DFT results

At the r2SCAN+rVV10 level, the band of the torsion of OH bonded to Ge (the higher in wavenumber of 2 such; one mode per cell) at the reacting site after the step O-H* + Hf(NEtMe)4 → O-Hf(NEtMe)3* + HNEtMe on OH/H-terminated Ge(100)-(2×1) (one of each per dimer, all OH on the same side of the dimer row) (1.3 nm² per periodic cell) (remark: not checked against measurements; this method's intensities are noisy on Si and Ge, and weak ones by twofold or more; the product may have lower forms) shows an IR intensity per cell from the dynamic dipole normal to the surface of 0.2 km/mol.
According to RPBE on r2SCAN geometries, an excess Cu atom in non-crystalline NbN (inserted into the largest voids, then relaxed, average over sites) (remark: not checked against measurements; a learned potential made the glass; the glass settled further at some sites) has a solution energy relative to bulk Cu of 0.74 eV.
According to r2SCAN+rVV10//rev-vdW-DF2, WB4 (space group P63/mmc) (remark: not checked against measurements) has a Gibbs formation energy at 200 °C, harmonic phonons of -0.253 eV per atom, a Gibbs formation energy at 300 °C, harmonic phonons of -0.253 eV per atom and a Gibbs formation energy at 400 °C, harmonic phonons of -0.253 eV per atom.
According to PBEsol, Gd-substituted polar orthorhombic Hf<sub>0.5</sub>Zr<sub>0.5</sub>O<sub>2</sub> with Gd on 6.25% of cation sites and 1.56% of the O sites vacant to compensate it (ε = 0% (biaxial), (001) film, Hf<sub>15</sub>Zr<sub>15</sub>Gd<sub>2</sub>O<sub>63</sub> SQS supercell, uniform P reversal, spacer and polar layers trading places) (remark: not checked against measurements) has a reaction energy of polarization switching, E<sub>final</sub> − E<sub>initial</sub>, without dopant rearrangement of 18.9 meV per formula unit and a spontaneous polarisation along c, taken as half the switched charge of 48.8 μC cm⁻².
At the PBE0-D3(BJ)//ωB97X-D3(BJ) level, the gas-phase dissociative electron attachment e⁻ + SiH(NEt2)2 → Si(NEt2)2 + H⁻ (remark: not checked against measurements) shows a reaction threshold energy from thermochemistry at 0 K of 1.38 eV.
At the transition-state theory with Eckart tunneling on PW6B95-D3(BJ)//ωB97X-D3(BJ) level, the gas-phase reaction HfI4 + HOSiH2OSiH2OH → Hf(OSiH2OSiH2OH)I3 + HI (path: proton relay through the neighboring OH; second reactant: a molecular model of a pair of neighbouring silanols; surface modeled: silica) (remark: not checked against measurements; the direct proton transfer may be lower; overstated, as the saddle lies below the reactants) shows a log₁₀ of the rate coefficient in cm³ molecule⁻¹ s⁻¹ at 100 °C in the high-pressure limit of -13.6, a log₁₀ of the rate coefficient in cm³ molecule⁻¹ s⁻¹ at 200 °C in the high-pressure limit of -14.2, a log₁₀ of the rate coefficient in cm³ molecule⁻¹ s⁻¹ at 300 °C in the high-pressure limit of -14.6 and a log₁₀ of the rate coefficient in cm³ molecule⁻¹ s⁻¹ at 400 °C in the high-pressure limit of -14.8.
At the transition-state theory on rev-vdW-DF2//r2SCAN+rVV10 level, the etch step (*Si)SiF3 → *SiF + SiF2(g) (SiF2 leaving; once the site has reacted with 2 F2; Ge in place of one of the site's Si neighbours) on Si(100)-(2×1):F with one F on each dimer atom (1.18 nm² slab cell) (remark: r2SCAN+rVV10 missed its lab check on barriers; the products lie above the transition state) shows a log10 of the first-order rate constant k (s⁻¹) for crossing the barrier at 25 °C of -20.7, a log10 of the first-order rate constant k (s⁻¹) for crossing the barrier at 250 °C of -6.2 and a log10 of the first-order rate constant k (s⁻¹) for crossing the barrier at 600 °C of 1.6.
According to HSE06 on r2SCAN+rVV10 geometries, antipolar orthorhombic (Pbca) ZrO2 with Ti on 6.25% of the cation sites (clamped to the polar phase's (001) plane at -1% biaxial strain, in its own lowest orientation, one quasi-random Zr30Ti2O64 cell) (remark: not checked against measurements) has an offset of the highest occupied level from that of the polar Pca2_1 film, aligned at the anions of -0.12 eV and a conduction-band offset relative to the polar Pca21 film (anion-aligned) of -0.15 eV.